First-principles data

* step NH3* + F* → NH2* + HF* on the Si-terminated (111) facet of the C54 phase of TiSi2: harmonic transition-state theory on RPBE//rev-vdW-DF2 200 °C forward rate constant per site at unit coverages, log10(k/s⁻¹) 4.1, 300 °C forward rate constant per site at unit coverages, log10(k/s⁻¹) 5.5, 400 °C forward rate constant per site at unit coverages, log10(k/s⁻¹) 6.5, common logarithm of the rate constant of the back reaction in s⁻¹ per site, at 300 °C and unit coverages 11.3
* surface reaction CH2OH_ads → CH2_ads + OH_ads at the Al/Ni-terminated (110) surface of NiAl: harmonic transition-state theory on optB88-vdW//rev-vdW-DF2 (remark: the same calculation in rev-vdW-DF2 missed its lab check on barriers) log10 of the rate constant of the forward reaction in s⁻¹ at 200 °C 9.1, log10 of the rate constant of the forward reaction in s⁻¹ at 300 °C 9.9, log10 of the rate constant of the forward reaction in s⁻¹ at 400 °C 10.4, common logarithm of the rate constant of the back reaction in s⁻¹ per site, at 300 °C and unit coverages 3.3
* dissociation of adsorbed CH2C(O)O into adsorbed CH2CO and O on Pt(111): harmonic transition-state theory on optB88-vdW//rev-vdW-DF2 (remark: the same calculation in rev-vdW-DF2 missed its lab check on barriers) log10 of the rate constant of the forward reaction in s⁻¹ at 200 °C 3.5, log10 of the rate constant of the forward reaction in s⁻¹ at 300 °C 5.3, log10 of the rate constant of the forward reaction in s⁻¹ at 400 °C 6.5, common logarithm of the rate constant of the back reaction in s⁻¹ per site, at 300 °C and unit coverages 4.8
* the reaction CH3OH* → CH2OH* + H* on Mo(110) precovered with 7.1 F per nm², 1.12 nm² cell: harmonic transition-state theory on optB88-vdW//rev-vdW-DF2 (remark: the same calculation in rev-vdW-DF2 missed its lab check on clean surfaces' barriers; the barrier may be too high, as the path starts above the reactants' lowest state; the layer rearranges into a higher form than its reference, and a lower one may exist) log10 of the rate constant of the forward reaction in s⁻¹ at 200 °C 2.3, log10 of the rate constant of the forward reaction in s⁻¹ at 300 °C 4.1, log10 of the rate constant of the forward reaction in s⁻¹ at 400 °C 5.4
* CH3CHCH2N(CH3)CH3(ads) → CH3CHCHN(CH3)CH3(ads) + H(ads) on Al-terminated θ-phase CuAl2(001): harmonic transition-state theory on RPBE//rev-vdW-DF2 log10 of the rate constant of the forward reaction in s⁻¹ at 200 °C 3.5, log10 of the rate constant of the forward reaction in s⁻¹ at 300 °C 5.4, log10 of the rate constant of the forward reaction in s⁻¹ at 400 °C 6.8, common logarithm of the rate constant of the back reaction in s⁻¹ per site, at 300 °C and unit coverages 9.4
* dissociation of adsorbed OSiO into adsorbed SiO and O on Rh(211): harmonic transition-state theory on RPBE//rev-vdW-DF2 log10 of the rate constant of the forward reaction in s⁻¹ at 200 °C -2.2, log10 of the rate constant of the forward reaction in s⁻¹ at 300 °C 0.5, log10 of the rate constant of the forward reaction in s⁻¹ at 400 °C 2.4, common logarithm of the rate constant of the back reaction in s⁻¹ per site, at 300 °C and unit coverages 1.7
* the reaction CH3C(O)CHC(CH2)O* → CH3CCHC(CH2)O* + O* on Ni/Si-terminated NiSi(111): harmonic transition-state theory on r²SCAN+rVV10//rev-vdW-DF2 (remark: the same calculation in rev-vdW-DF2 missed its lab check on barriers; the barrier may be far too high, as the path may not begin at the reactant's lowest pose) log10 of the rate constant of the forward reaction in s⁻¹ at 200 °C 5.2, log10 of the rate constant of the forward reaction in s⁻¹ at 300 °C 6.6, log10 of the rate constant of the forward reaction in s⁻¹ at 400 °C 7.6, common logarithm of the rate constant of the back reaction in s⁻¹ per site, at 300 °C and unit coverages -0.6
* dissociation of adsorbed CH2C into adsorbed CHC and H on Ru(10-11): harmonic transition-state theory on RPBE//rev-vdW-DF2 log10 of the rate constant of the forward reaction in s⁻¹ at 200 °C 9.4, log10 of the rate constant of the forward reaction in s⁻¹ at 300 °C 10.1, log10 of the rate constant of the forward reaction in s⁻¹ at 400 °C 10.5, common logarithm of the rate constant of the back reaction in s⁻¹ per site, at 300 °C and unit coverages 7.2